DFT results

rev-vdW-DF2 run on Ru(cyclo-CCH2CH2CHCHCH2CH2CH)(CH2CHCH2)2* → Ru(CH2CHCH2)2* + cyclo-CCH2CH2CHCHCH2CH2CH* on Ru(0001) (remark: the barrier may be far too high, as the path may not begin at the reactant's lowest pose) finished: stretched Ru-C bond length in the TS geometry (bond breaking) = 2.92 Å, magnitude of the TS imaginary frequency with the slab atoms held fixed = 89 cm^-1, net adsorbate charge at the transition state from Bader analysis = -1.10 e, ZPVE correction to the forward barrier height = -0.03 eV
rev-vdW-DF2 run on formation of Ru(CO)3* and cyclo[CH2CHCHCHCHCH]* from Ru(cyclo[CH2CHCHCHCHCH])(CO)3* on the RuAl(100) surface terminated by Al atoms finished: stretched Ru-C bond length in the TS geometry (bond breaking) = 2.73 Å, magnitude of the TS imaginary frequency with the slab atoms held fixed = 96 cm^-1, net adsorbate charge at the transition state from Bader analysis = -2.62 e, ZPVE correction to the forward barrier height = -0.02 eV